Formula, Symmetry, System, Method, Remark, Result
BaCuSn, #187, -, PBEsol, -, ρ × λ (directional average) 17.45 10⁻¹⁶ Ω m²; basal-plane ρλ 12.80 10⁻¹⁶ Ω m²; c-axis resistivity–mean free path product 64.04 10⁻¹⁶ Ω m²; Poisson's ratio from the Hill-averaged bulk and shear moduli 0.350; polycrystalline P-wave velocity 3.262 km s⁻¹; transverse elastic wave velocity in the polycrystal 1.568 km s⁻¹
Fr2KScI6, Fm-3m, -, PBEsol, -, atomic volume 46.0 Å³ per atom
LaScTa2O8, C2, -, HSE06, -, lowest optical-branch frequency at the BZ center (negative for an imaginary mode) 84.82 cm^-1
Sn5Ge2Si3, Imm2, "-2.4% biaxial strain in the (100) plane, other dimensions held", PBEsol, -, DOS within ~0.2 eV of EF 0.125 states/eV per atom; E_strained − E_unstrained 13.12 meV/atom; mean in-plane stress (negative in compression) -3.360 GPa
AsO2 (arsenic dioxide), #15, -, r2SCAN, -, calculated density 5.669 g/cm³; mean nearest-neighbour distance 1.829 Å; lattice parameter along the a axis 11.40 Å; unit-cell edge length b 4.487 Å; c lattice constant 5.030 Å; angle between the a and c axes of the conventional cell 103.1 degrees
Rh2CdSn3, #69, -, mBEEF, -, atomic volume 20.9 Å³ per atom
Sc4SSeTe4, Pm, -, r2SCAN+D3(BJ), without LO-TO splitting, top zone-centre optical mode 300 cm^-1
Na2MgSiTe4, #121, -, TASK, -, hole effective mass (harmonic mean over directions) 0.697 m_e